According to r²SCAN+rVV10 in VASP, pseudomorphic Ir on Cu(111) (remark: this method missed its lab check on wetting) has an adsorption energy per atom of the first monolayer, free-atom reference (positive = exothermic) of 7.03 eV and a burial energy per atom of the first monolayer, below the substrate's top layer of 0.09 eV. According to rev-vdW-DF2, pseudomorphic V on bare TiN(111), ending in Ti (remark: the same calculation in r2SCAN+rVV10 missed its lab check on wetting; the program warned about an electronic state; the slab's magnetism may be an artefact) has an adsorption energy per atom of the first monolayer, free-atom reference (positive = exothermic) of 5.01 eV. According to r²SCAN+rVV10 in VASP, pseudomorphic Nb on Rh(110) (remark: this method missed its lab check on wetting; the slab's magnetism may be an artefact) has an adsorption energy per atom of the first monolayer, free-atom reference (positive = exothermic) of 7.45 eV. According to rev-vdW-DF2, an Nb(110) substrate with a pseudomorphic Pt coating (remark: the same calculation in r2SCAN+rVV10 missed its lab check on wetting; the program warned about an electronic state) has an adsorption energy per atom of the first monolayer, free-atom reference (positive = exothermic) of 6.98 eV. At the rev-vdW-DF2 level, a coherently strained Pt film on bare cubic TaN(100) (remark: the same calculation in r2SCAN+rVV10 missed its lab check on wetting; the program warned about an electronic state; depends on the slab's thickness, as the crystal is unstable; includes a change of the substrate itself; a soft, vacancy-free slab, unlike the real crystal; the slab's layers can slide, which moves energies by 0.2 eV) shows an adsorption energy per atom of the first monolayer, free-atom reference (positive = exothermic) of 5.91 eV. At the rev-vdW-DF2 level, an Au(110) substrate with a pseudomorphic V coating (remark: the same calculation in r2SCAN+rVV10 missed its lab check on wetting; the program warned about an electronic state) shows an adsorption energy per atom of the first monolayer, free-atom reference (positive = exothermic) of 4.61 eV. According to rev-vdW-DF2, an Rh(110) substrate with a pseudomorphic V coating (remark: the same calculation in r2SCAN+rVV10 missed its lab check on wetting; the program warned about an electronic state) has an adsorption energy per atom of the first monolayer, free-atom reference (positive = exothermic) of 6.25 eV. According to r²SCAN+rVV10 in VASP, an V(100) substrate with a pseudomorphic W coating (remark: this method missed its lab check on wetting; the slab's magnetism may be an artefact) has an adsorption energy per atom of the first monolayer, free-atom reference (positive = exothermic) of 7.62 eV and a burial energy per atom of the first monolayer, below the substrate's top layer of -0.68 eV. According to PBEsol, a pseudomorphic V film on monolayer MoS2 (remark: the same calculation in r2SCAN+rVV10 missed its lab check on wetting; the program warned about an electronic state) has an adsorption energy per atom of the first monolayer, free-atom reference (positive = exothermic) of 4.50 eV. At the rev-vdW-DF2 level, pseudomorphic Pb on bare ZrN(100) (remark: the same calculation in r2SCAN+rVV10 missed its lab check on wetting; the program warned about an electronic state) shows an adsorption energy per atom of the first monolayer, free-atom reference (positive = exothermic) of 3.11 eV. According to r²SCAN+rVV10, pseudomorphic Co on Pd(110) (remark: this method missed its lab check on wetting; the program warned about an electronic state; the slab's magnetism may be an artefact) has an adsorption energy per atom of the first monolayer, free-atom reference (positive = exothermic) of 4.84 eV. According to r²SCAN+rVV10 in VASP, pseudomorphic V on Al(111) (remark: this method missed its lab check on wetting) has an adsorption energy per atom of the first monolayer, free-atom reference (positive = exothermic) of 4.12 eV and a burial energy per atom of the first monolayer, below the substrate's top layer of -1.02 eV. According to PBEsol, pseudomorphic Nb on Pd(100) (remark: the same calculation in r2SCAN+rVV10 missed its lab check on wetting; the program warned about an electronic state) has an adsorption energy per atom of the first monolayer, free-atom reference (positive = exothermic) of 7.67 eV. According to r²SCAN+rVV10, an Ru(0001) substrate with a pseudomorphic Co coating (remark: this method missed its lab check on wetting) has an adsorption energy per atom of the first monolayer, free-atom reference (positive = exothermic) of 4.86 eV and a burial energy per atom of the first monolayer, below the substrate's top layer of 0.40 eV. According to RPBE, an Ta(110) substrate with a pseudomorphic Pd coating (remark: the same calculation in r2SCAN+rVV10 missed its lab check on wetting) has an adsorption energy per atom of the first monolayer, free-atom reference (positive = exothermic) of 4.29 eV and a burial energy per atom of the first monolayer, below the substrate's top layer of 1.04 eV. According to r²SCAN+rVV10, pseudomorphic Co on TiN(111), with a full layer of O in the places of the next N (remark: this method missed its lab check on wetting; an idealized termination) has an adsorption energy per atom of the first monolayer, free-atom reference (positive = exothermic) of 3.01 eV.